We ran PBEsol+DMFT on Mn2Co4AlSi [C2/m, monoclinic] and found that its calculated band gap Eg is 0.0 eV.
We ran HSE06 on a (100) film of Lu2Ni2In (about 7 Å thick, with Y for the outermost Lu) and found that its calculated band gap Eg is 0.0 eV.
When the (110) surface plane of ordered Mg0.5Hg0.5Te [I-42d, tetragonal] (11.4 Å thick) is calculated with N12, the calculated band gap Eg is 1.4 eV.
When Mg2LaPd [Cmcm, orthorhombic] is calculated with HSE06, the calculated band gap Eg is 0.0 eV.